cubic LiF(100) surface (Fm-3m), relaxed 1×1 slab, Li–F-terminated on both sides, thickness 16.0 Å, interlayer spacing 1.99 Å at the cleavage plane / r2SCAN (remark: may be a surface state) / energy to raise an electron from the highest filled state to the vacuum level: 8.10 eV
cubic Si (Fd-3m), decohesion at a (111) layer of interstitial hydrogen atoms, 1.95 H atoms/nm² (1 per 4 primitive surface cells), charge-neutral supercell, cleaved between atomic layers 2.36 Å apart, H on the relaxed cleavage surface / r2SCAN (remark: may be of another magnetic state; may depend on the slab's thickness; may be a surface state) / ionisation potential of the surface with H (vacuum level minus highest occupied level): 4.71 eV
HfO2 (P21/c), (-111) surface, baddeleyite structure, axes a < b < c, β = 100°, 15.7 Å slab, relaxed in the 1×1 cell, cut between atomic planes 0.67 Å apart, with O outermost on both sides / r2SCAN (remark: may be a surface state) / energy to raise an electron from the highest filled state to the vacuum level: 6.82 eV
cubic ZnSe(110) surface (F-43m), relaxed 1×1 slab, Zn–Se-terminated on both sides, thickness 18.0 Å, interlayer spacing 2.00 Å at the cleavage plane / r2SCAN (remark: may be a surface state) / energy to raise an electron from the highest filled state to the vacuum level: 5.96 eV
hexagonal AlN (P63mc), decohesion at a (10-10) layer of interstitial hydrogen atoms, B4 structure, planar density of hydrogen atoms 12.95/nm², equivalent to 2 in each primitive cell of the plane, zero net cell charge, atomic layers 1.79 Å apart at the cut, each half ending in Al and N, relaxed post-cleavage surface carrying H / r2SCAN (remark: may depend on the slab's thickness; may be a surface state) / ionisation potential of the surface with H (vacuum level minus highest occupied level): 7.02 eV